## MgScGa (P6$_3$/mmc, #194), neutral Ga antisite on the Sc site, calculated in a cell of 36 atoms
r²SCAN+D3(BJ)-ATM results
N(E) within ~0.4 eV of E$_F$: 0.356 states/eV per atom

## TaNb$_3$Mo$_4$ (Pmmm, #47)
r²SCAN results
N(E) within ~0.4 eV of E$_F$: 0.693 states/eV per atom

## Zr2TiRuN4 (P21/m, no. 11)
HSEsol results
N(E) within ~0.4 eV of E$_F$: 0.184 states/eV per atom

## La$_6$SbBi$_5$ (C2/m, #12)
r²SCAN+D4 results
N(E) within ~0.4 eV of E$_F$: 0.120 states/eV per atom

## Ca$_3$ZnAl$_3$Ge$_2$ (P$\bar{6}$2m, #189), neutral Zn antisite on the Ge site, calculated in a cell of 27 atoms
HSE results
N(E) within ~0.4 eV of E$_F$: 0.264 states/eV per atom

## Co$_2$AuS$_4$ (I4$_1$/amd, #141), Cu dopant on an Au site, substituted fraction x = 1/4
HSE results
N(E) within ~0.4 eV of E$_F$: 0.293 states/eV per atom

## Sr2IrGe (Amm2)
HSE results
N(E) within ~0.4 eV of E$_F$: 0.450 states/eV per atom

## L21 Rh$_2$NiSn
AM05 results
N(E) within ~0.4 eV of E$_F$: 1.288 states/eV per atom
maximum local spin moment: 0.570 μ_B

## LaRhAl$_4$Si$_2$ (P4/mmm, #123)
r²SCAN results
N(E) within ~0.4 eV of E$_F$: 0.287 states/eV per atom

## HfTa$_3$C$_2$ (P6$_3$/mmc, #194), neutral missing Ta atom (6-fold site), calculated in a cell of 48 atoms
optPBE-vdW results
N(E) within ~0.4 eV of E$_F$: 0.632 states/eV per atom

## Sr$_3$Pt$_4$Zn$_4$ (I$\bar{4}$3m, #217), Ba dopant on a Sr site, with 8.33% barium
HSE results
N(E) within ~0.4 eV of E$_F$: 0.308 states/eV per atom

## Hf$_4$NbC$_5$ (C2/m, #12)
OFR2 results
N(E) within ~0.4 eV of E$_F$: 0.210 states/eV per atom

## Fe$_6$Co$_4$PdNi (P2/m, #10), neutral Pd antisite on the Co site (site 1 of 2), calculated in a cell of 24 atoms
r²SCAN results
N(E) within ~0.4 eV of E$_F$: 0.719 states/eV per atom
spin polarisation of the electronic states near the Fermi level: -65.03 %
M$_{tot}$ per cell: 51.07 μ_B
maximum local spin moment: 3.106 μ_B

## Mg$_4$PdPtH$_8$ (Cmmm, #65)
GGA-PBEsol results
remark: doubtful: it relaxed to a cell whose proportions differ from the given one's by over 8%
N(E) within ~0.4 eV of E$_F$: 0.103 states/eV per atom
energy of mixing ΔE$_{mix}$ (reference states: Mg$_2$PdH$_4$ and Mg$_2$PtH$_4$, both in space group I4/mmm): -1.056 meV atom⁻¹

## PdNiGe (P4/nmm)
DFT-LDA results
N(E) within ~0.4 eV of E$_F$: 0.225 states/eV per atom

## Ti$_5$Sn$_3$ (P6$_3$/mcm, #193), As dopant on a Sn site, substituted fraction x = 1/12
HSE results
N(E) within ~0.4 eV of E$_F$: 0.535 states/eV per atom

## La2Ir4CoAs3 (P-4m2), neutral Ir vacancy (site 2 of 3), 30-atom cell
r²SCAN+rVV10 results
N(E) within ~0.4 eV of E$_F$: 0.483 states/eV per atom
spin polarisation of the electronic states near the Fermi level: -12.32 %
M$_{tot}$ per cell: 7.438 μ_B
maximum local spin moment: 2.148 μ_B

## Nb$_5$Ir$_4$Rh (P4/mmm, #123), Pd dopant on a Rh site, substituted fraction x = 1/4
GGA-PBEsol results
N(E) within ~0.4 eV of E$_F$: 0.796 states/eV per atom

## TaPd$_7$ (C2/m, #12), neutral missing Pd atom (next to 8 Pd and 4 Ta), calculated in a cell of 32 atoms
GGA-PBEsol results
N(E) within ~0.4 eV of E$_F$: 0.599 states/eV per atom

## Co$_7$Pd$_2$Ni (P3m1, #156)
vdW-DF results
N(E) within ~0.4 eV of E$_F$: 0.969 states/eV per atom
spin polarisation of the electronic states near the Fermi level: -63.24 %
maximum local spin moment: 1.742 μ_B

## V$_5$W$_3$Pd$_4$ (I4mm, #107)
HSE results
N(E) within ~0.4 eV of E$_F$: 0.497 states/eV per atom
energy of mixing ΔE$_{mix}$ (reference states: V$_2$Pd and W$_2$Pd, both in space group P4/nmm): 22.74 meV atom⁻¹

## HfZrNb2S8 (C2/m), neutral Zr-on-Nb antisite, 24-atom cell
HSEsol results
N(E) within ~0.4 eV of E$_F$: 0.249 states/eV per atom

## AlB2-type MgB2 (P6/mmm), Zr substituting for Mg, 1 in 24
HSE results
N(E) within ~0.4 eV of E$_F$: 0.175 states/eV per atom

## YPdGa$_2$ (Cmcm, #63), Sn dopant on a Ga site, substituted fraction x = 1/16
DFT-LDA results
N(E) within ~0.4 eV of E$_F$: 0.401 states/eV per atom